formula & symmetry & case & method & result \\
\hline
Th$_3$AsN$_3$ & R$\bar{3}$ & - & r²SCAN+rVV10 & modulus of rigidity (G) 50 GPa; Young's modulus of elasticity 131 GPa \\
Cu$_2$BeSnS$_4$ & I$\bar{4}$ & - & an optimally tuned hybrid (PBE-based) & tuned short-range Fock exchange fraction α 24.0 %; quadratic spread of the Wannier function used to tune the functional 4.12 Å² \\
KSO$_2$Br & Pmmn & N-for-O substitution & the study of a defect (r²SCAN+rVV10, along one configuration coordinate) & Huang-Rhys factor of the defect 18.1; width of the acceptor-related luminescence band at room temperature 0.56 eV \\
ordered MgSe$_{0.8}$S$_{0.2}$ & Cmc2$_1$ & - & HSE06 hybrid DFT & calculated band gap E$_g$ 3.7 eV \\
Ni$_3$Si$_2$O$_5$(OH)$_4$ & P31m & - & r²SCAN+U+rVV10 & crystal density 3.63 g/cc; E$_{compound}$ − E$_{competing}$ phases -8 meV atom⁻¹ \\
La$_6$Pb$_3$N$_2$ & I4/mmm & - & r2SCAN meta-GGA & modulus of rigidity (G) 28 GPa; Young's modulus of elasticity 71 GPa \\
(21$\bar{3}$0)-oriented Ta$_2$V$_3$Si surface & P6$_3$/mmc & - & DFT (PBEsol) & E$_{surf}$ 2.9 J/m² \\
ordered Cd$_{0.875}$Zn$_{0.125}$In$_2$Br$_4$ & C2/m & - & HSEsol & volume per atom 32 Å3/atom \\